## SrIn2SnO6 in R-3, (11-20) surface, slab thickness = 11.1 Å
HISS+SOC results
EA: 3.92 eV

## CsRbPdSe2 in Imm2, (010) surface, slab thickness = 7.6 Å
HSE12 results
EA: 2.15 eV

## PdAuAgCu in P4mm
EAM (force field) results
remark: doubtful: it relaxed to a cell whose proportions differ from the given one's by over 8%
C44: 58.62 GPa
νH: 0.374
longitudinal sound velocity vl (polycrystalline): 3.840 km s⁻¹
vt (polycrystal): 1.720 km s⁻¹
ΘD (elastic): 233.5 K

## Cs3RbCd2Pb2 in Pm, neutral Pb_Cd, 32 atoms per supercell, pure elements as reference
DFT-HSE06 results
remark: doubtful: it includes the strain energy of another functional's geometry
formation energy E_f: 0.41 eV

## Cu2CdSiS4 in Pmn21, Ge_Si, 1-in-4 replacement
DFT-PBEsol results
computed max. energy gap near EF: 0.881 eV
computed occupied-unoccupied gap: 0.881 eV
experimental value: undoped Cu2CdSiS4 (wurtz-stannite, Pmn21): band gap = 2.45 eV (300 K, indirect)

## Ta2Mo2Se5Te3 in P3m1, neutral Ta-on-Mo antisite (next to 6 Se), 36-atom cell
DFT-PBEsol results
D(E) averaged from about 0.4 eV below to about 0.4 eV above EF: 0.520 states/eV per atom
maximum local spin moment: 0.000 μ_B

## Ta4AuC2As in P-6m2
rev-vdW-DF2 results
D(E) averaged from about 0.4 eV below to about 0.4 eV above EF: 0.369 states/eV per atom

## Fe3Co2 in I4/mmm, neutral Fe_Co, cell size N_atoms = 25
DFT-r2SCAN results
mean radial shift ⟨Δr⟩ of the defect's first neighbours (negative if inward): 0.006 angstrom
largest displacement of a host atom: 0.010 angstrom

## Ba2Ca2Au4BiSb3 in Cm
SevenNet-0 (machine-learned potential) results
vt (polycrystal): 1.196 km s⁻¹
ΘD (elastic): 130.0 K

## W3Cr2 in P4/mmm, (110) surface, slab thickness = 8.6 Å
r²SCAN+rVV10 results
workfunction: 4.97 eV

## BaAu2Ga2 in I4/mmm
MS0 results
D(E) averaged from about 0.4 eV below to about 0.4 eV above EF: 0.497 states/eV per atom

## Hf2Zr2CN in C2
DFT-PBEsol results
D(E) averaged from about 0.4 eV below to about 0.4 eV above EF: 0.534 states/eV per atom
energy of mixing ΔE_mix (reference states: Zr4CN and Hf4CN, both in space group I-4m2): 1.900 meV per atom